Calculated properties

| Crystal | Symmetry | Case | Theory | Remark | ΔE$_{sub}$ [eV] |
|---|---|---|---|---|---|
| In$_{2}$Ga$_{5}$Sb$_{7}$ | P1 | S replacing Sb (S$_{\mathrm{Sb}}$) (site 5 of 7), 1 in 14 | PET-MAD-S 1.6 (machine-learned potential) | - | 0.00 |
| PtAg$_{3}$ | P$\bar{6}$m2 | Ga replacing Pt (Ga$_{\mathrm{Pt}}$), 1 in 9 | r²SCAN+rVV10 | doubtful: it includes the strain energy of another functional's geometry | -0.37 |
| stannite copper cadmium tin selenide | - | Te replacing Se (Te$_{\mathrm{Se}}$), 1 in 16 | r2SCAN | - | 0.47 |
| Y$_{2}$IrRh | Fm$\bar{3}$m | Pt replacing Ir (Pt$_{\mathrm{Ir}}$), 1 in 8 | PBEsol | - | -0.80 |